{"formula": "Cu2HgSnTe4", "sg": "I-42m", "xc": "r2SCAN+rVV10, harmonic", "r2SCAN frequency of the lowest optical mode at Γ (negative values denote imaginary frequencies) [cm^-1]": 34, "highest zone-centre mode frequency from r²SCAN, neglecting LO–TO splitting [cm^-1]": 191, "lowest phonon frequency at cell-doubling wave vectors from r2SCAN (negative values denote imaginary modes) [cm^-1]": 27, "largest imaginary phonon frequency (r2SCAN, given as negative, 0 if none) [cm^-1]": 0, "maximum phonon energy ħω_max (r²SCAN) [cm^-1]": 194, "mode-averaged phonon frequency ω_avg from the r2SCAN meta-GGA [cm^-1]": 111}
{"formula": "rocksalt hafnium nitride", "xc": "r2SCAN, harmonic", "r2SCAN frequency of the lowest optical mode at Γ (negative values denote imaginary frequencies) [cm^-1]": 492, "highest zone-centre mode frequency from r²SCAN, neglecting LO–TO splitting [cm^-1]": 492, "lowest phonon frequency at cell-doubling wave vectors from r2SCAN (negative values denote imaginary modes) [cm^-1]": 118, "largest imaginary phonon frequency (r2SCAN, given as negative, 0 if none) [cm^-1]": 0, "maximum phonon energy ħω_max (r²SCAN) [cm^-1]": 535, "mode-averaged phonon frequency ω_avg from the r2SCAN meta-GGA [cm^-1]": 313}
{"formula": "CsCl-type CuY", "xc": "r2SCAN, harmonic", "r2SCAN frequency of the lowest optical mode at Γ (negative values denote imaginary frequencies) [cm^-1]": 145, "highest zone-centre mode frequency from r²SCAN, neglecting LO–TO splitting [cm^-1]": 145, "lowest phonon frequency at cell-doubling wave vectors from r2SCAN (negative values denote imaginary modes) [cm^-1]": 37, "largest imaginary phonon frequency (r2SCAN, given as negative, 0 if none) [cm^-1]": 0, "maximum phonon energy ħω_max (r²SCAN) [cm^-1]": 169, "mode-averaged phonon frequency ω_avg from the r2SCAN meta-GGA [cm^-1]": 110}
{"formula": "Mn2ZnSe4", "sg": "Fd-3m", "xc": "r2SCAN, harmonic", "r2SCAN frequency of the lowest optical mode at Γ (negative values denote imaginary frequencies) [cm^-1]": 72, "highest zone-centre mode frequency from r²SCAN, neglecting LO–TO splitting [cm^-1]": 258, "lowest phonon frequency at cell-doubling wave vectors from r2SCAN (negative values denote imaginary modes) [cm^-1]": 44, "largest imaginary phonon frequency (r2SCAN, given as negative, 0 if none) [cm^-1]": 0, "maximum phonon energy ħω_max (r²SCAN) [cm^-1]": 258, "mode-averaged phonon frequency ω_avg from the r2SCAN meta-GGA [cm^-1]": 147}
{"formula": "Ga2Ag9Sr", "sg": "I41/amd", "xc": "r2SCAN, harmonic", "r2SCAN frequency of the lowest optical mode at Γ (negative values denote imaginary frequencies) [cm^-1]": 42, "highest zone-centre mode frequency from r²SCAN, neglecting LO–TO splitting [cm^-1]": 184, "lowest phonon frequency at cell-doubling wave vectors from r2SCAN (negative values denote imaginary modes) [cm^-1]": 26, "largest imaginary phonon frequency (r2SCAN, given as negative, 0 if none) [cm^-1]": 0, "maximum phonon energy ħω_max (r²SCAN) [cm^-1]": 185, "mode-averaged phonon frequency ω_avg from the r2SCAN meta-GGA [cm^-1]": 101}
{"formula": "Tl2Zr3S6", "sg": "C2/m", "xc": "r2SCAN, harmonic", "r2SCAN frequency of the lowest optical mode at Γ (negative values denote imaginary frequencies) [cm^-1]": 31, "highest zone-centre mode frequency from r²SCAN, neglecting LO–TO splitting [cm^-1]": 338, "lowest phonon frequency at cell-doubling wave vectors from r2SCAN (negative values denote imaginary modes) [cm^-1]": 20, "largest imaginary phonon frequency (r2SCAN, given as negative, 0 if none) [cm^-1]": 0, "maximum phonon energy ħω_max (r²SCAN) [cm^-1]": 364, "mode-averaged phonon frequency ω_avg from the r2SCAN meta-GGA [cm^-1]": 175}
{"formula": "CaHfSb2", "sg": "R-3m", "xc": "r2SCAN+rVV10, harmonic", "r2SCAN frequency of the lowest optical mode at Γ (negative values denote imaginary frequencies) [cm^-1]": 108, "highest zone-centre mode frequency from r²SCAN, neglecting LO–TO splitting [cm^-1]": 197, "lowest phonon frequency at cell-doubling wave vectors from r2SCAN (negative values denote imaginary modes) [cm^-1]": 45, "largest imaginary phonon frequency (r2SCAN, given as negative, 0 if none) [cm^-1]": 0, "maximum phonon energy ħω_max (r²SCAN) [cm^-1]": 206, "mode-averaged phonon frequency ω_avg from the r2SCAN meta-GGA [cm^-1]": 127}
{"formula": "W3Si4", "sg": "I4/mmm", "xc": "r2SCAN, harmonic", "r2SCAN frequency of the lowest optical mode at Γ (negative values denote imaginary frequencies) [cm^-1]": 131, "highest zone-centre mode frequency from r²SCAN, neglecting LO–TO splitting [cm^-1]": 445, "lowest phonon frequency at cell-doubling wave vectors from r2SCAN (negative values denote imaginary modes) [cm^-1]": 73, "largest imaginary phonon frequency (r2SCAN, given as negative, 0 if none) [cm^-1]": 0, "maximum phonon energy ħω_max (r²SCAN) [cm^-1]": 445, "mode-averaged phonon frequency ω_avg from the r2SCAN meta-GGA [cm^-1]": 264}
{"formula": "GaAgY", "sg": "C2/m", "xc": "r2SCAN, harmonic", "r2SCAN frequency of the lowest optical mode at Γ (negative values denote imaginary frequencies) [cm^-1]": 64, "highest zone-centre mode frequency from r²SCAN, neglecting LO–TO splitting [cm^-1]": 212, "lowest phonon frequency at cell-doubling wave vectors from r2SCAN (negative values denote imaginary modes) [cm^-1]": 48, "largest imaginary phonon frequency (r2SCAN, given as negative, 0 if none) [cm^-1]": 0, "maximum phonon energy ħω_max (r²SCAN) [cm^-1]": 218, "mode-averaged phonon frequency ω_avg from the r2SCAN meta-GGA [cm^-1]": 123}
{"formula": "calcium peroxide", "sg": "I4/mmm", "xc": "r2SCAN, harmonic", "r2SCAN frequency of the lowest optical mode at Γ (negative values denote imaginary frequencies) [cm^-1]": -65, "highest zone-centre mode frequency from r²SCAN, neglecting LO–TO splitting [cm^-1]": 922, "lowest phonon frequency at cell-doubling wave vectors from r2SCAN (negative values denote imaginary modes) [cm^-1]": -134, "largest imaginary phonon frequency (r2SCAN, given as negative, 0 if none) [cm^-1]": -134, "maximum phonon energy ħω_max (r²SCAN) [cm^-1]": 922}
{"formula": "Ge2Sb2S5", "sg": "P-3m1", "xc": "r2SCAN+rVV10, harmonic", "r2SCAN frequency of the lowest optical mode at Γ (negative values denote imaginary frequencies) [cm^-1]": -86, "highest zone-centre mode frequency from r²SCAN, neglecting LO–TO splitting [cm^-1]": 293, "lowest phonon frequency at cell-doubling wave vectors from r2SCAN (negative values denote imaginary modes) [cm^-1]": -94, "largest imaginary phonon frequency (r2SCAN, given as negative, 0 if none) [cm^-1]": -94, "maximum phonon energy ħω_max (r²SCAN) [cm^-1]": 293}
{"formula": "La4N3F", "sg": "Cmmm", "xc": "r2SCAN+rVV10, harmonic", "r2SCAN frequency of the lowest optical mode at Γ (negative values denote imaginary frequencies) [cm^-1]": 91, "highest zone-centre mode frequency from r²SCAN, neglecting LO–TO splitting [cm^-1]": 400, "lowest phonon frequency at cell-doubling wave vectors from r2SCAN (negative values denote imaginary modes) [cm^-1]": 66, "largest imaginary phonon frequency (r2SCAN, given as negative, 0 if none) [cm^-1]": 0, "maximum phonon energy ħω_max (r²SCAN) [cm^-1]": 410, "mode-averaged phonon frequency ω_avg from the r2SCAN meta-GGA [cm^-1]": 202}